Q: What does ωB97M-V//PBE0-D3(BJ) in PySCF give for the gas-phase reaction VEt4 + NH3 → VEt3(NH2) + C2H6 (remark: not checked against measurements; the barrier from the reactants' complex may be much higher)?
A: The activation enthalpy at 298 K (one step, from separated reactants) is 73.1 kJ/mol.

Q: What does ωB97M-V//ωB97X-D3(BJ) give for the gas-phase dissociation c-C4H7F → C4H6F (SMILES F[C]1CCC1) + H (parent molecule: fluorocyclobutane) (remark: not checked against measurements)?
A: The bond dissociation energy at 0 K is 4.21 eV.

Q: What does LAK ΔSCF on r2SCAN geometries give for the O atom (of those within 4 Å) whose 1s level changes most at an O vacancy holding one H (charge -1; with two electrons trapped on metals) in In-Ga-Zn oxide (amorphous, 2:1:1 metal atomic ratio) (remark: not checked against measurements; a learned potential made the glass; without the cell's charged background, about 0.2 eV higher per unit of positive charge; most sites may ionize in a larger cell; some sites aren't minima in HSE06; some sites include a lasting rearrangement of the glass; most sites are probably less stable than at charge +1)?
A: The core-level O 1s binding-energy shift (relative to its element's mean in the defect-free film, mean over 17 sites) is -0.14 eV, the core-level O 1s binding-energy shift (relative to its element's mean in the defect-free film, lowest of 17 sites) is -1.01 eV, the core-level O 1s binding-energy shift (relative to its element's mean in the defect-free film, highest of 17 sites) is 0.58 eV, the core-level O 1s binding-energy shift (relative to its element's mean in the defect-free film, mean over the 4 sites where it's bonded to 2 In and 1 Ga) is 0.12 eV and the core-level O 1s binding-energy shift (relative to its element's mean in the defect-free film, mean over the 3 sites where it's bonded to 3 In) is -0.79 eV.

Q: What does HSE06 on r2SCAN geometries give for an O atom (bonded to 1 In, 1 Ga and 2 Zn; 3.57 Å from the defect) at interstitial H (charge -1; as a hydroxyl; nearest metals Ga at 2.3 Å, Ga at 2.3 Å, Zn at 2.4 Å, Zn at 2.5 Å and In at 3.2 Å) in InGaZnO4 quenched into the amorphous state at 270 K ps⁻¹ (remark: such values missed their lab check; a learned potential made the glass; metals trap two of the electrons, and in HSE06 such forms are almost never as stable as charge +1; includes a lasting rearrangement of the glass)?
A: The quadrupole coupling C_Q of ¹⁷O is 1.77 MHz.